{"compound": "gas-phase reaction GaMe3 + NH3 → GaMe2(NH2) + CH4", "method": "ωB97M-V//PBE0-D3(BJ)", "remark": "not checked against measurements; the barrier from the reactants' complex may be much higher", "activation enthalpy at 298 K (one step, from separated reactants) [kJ/mol]": 71.9, "Gibbs energy of activation at 298 K and 1 bar (one step, from separated reactants) [kJ/mol]": 117, "Gibbs energy of activation at 500 K and 1 bar (one step, from separated reactants) [kJ/mol]": 147, "Gibbs energy of activation at 700 K and 1 bar (one step, from separated reactants) [kJ/mol]": 176}
{"compound": "gas-phase reaction Ir(MeCp)(CO)2 + H2 → IrH(CO)2 + MeCpH", "method": "PBE0-D3(BJ)", "remark": "not checked against measurements; the saddle lies below the separated products; oxidative addition wasn't searched", "activation enthalpy at 298 K (one step, from separated reactants) [kJ/mol]": 142.8, "activation entropy at 298 K and 1 bar (one step, from separated reactants) [J/(mol K)]": -121}
{"compound": "the gas-phase ligand exchange Ti(N(CH3)2)4 + Al(CH3)3 → Ti(N(CH3)2)3(CH3) + Al(N(CH3)2)(CH3)2", "method": "PBE0-D3(BJ)//ωB97X-D3(BJ)", "remark": "not checked against measurements; the saddle lies below the separated products", "activation enthalpy at 298 K (from separated reactants, singlet path) [kJ/mol]": 0.4}
{"compound": "the gas-phase protolysis Ga(C2H5)3 + N2H4 → Ga(NH2NH)(C2H5)2 + C2H6", "method": "PBE0-D3(BJ)//ωB97X-D3(BJ)", "remark": "the same calculation in ωB97M-V missed its lab check on activation energies", "activation enthalpy at 298 K (from separated reactants, singlet path) [kJ/mol]": 48.5}
{"compound": "the gas-phase silylation MoCl4 + SiHCl3 → Mo(SiCl3)Cl3 + HCl", "method": "PBE0-D3(BJ)//ωB97X-D3(BJ) (ωB97X-V for some structures)", "remark": "not checked against measurements", "activation enthalpy at 298 K (from separated reactants, triplet path) [kJ/mol]": 132.2}
{"compound": "gas-phase reaction InCl2(NHtBu) → InCl2(NH2) + Me2C=CH2", "method": "CCSD(T)//PBE0-D3(BJ)", "remark": "not checked against measurements", "activation enthalpy at 298 K (one step) [kJ/mol]": 268.4}
{"compound": "gas-phase reaction HfH4 + H2O → HfH3(OH) + H2", "method": "r²SCAN-D4//PBE0-D3(BJ)", "remark": "not checked against measurements; the reactants first form a complex; the barrier from the reactants' complex may be much higher", "activation enthalpy at 298 K (one step, from separated reactants) [kJ/mol]": -70.8}
{"compound": "the gas-phase reaction SiCl3(CH2CH2CH3) + Si(OCH3)(OSiH3)3 → SiCl2(OCH3)(CH2CH2CH3) + SiCl(OSiH3)3", "system": "second reactant: a molecular model of a methoxy group; surface modeled: silica", "method": "r²SCAN-D4//ωB97X-D3(BJ)", "remark": "not checked against measurements; part of the path wasn't followed, so the barrier may be higher", "activation enthalpy at 298 K (from separated reactants, singlet path) [kJ/mol]": 97.2}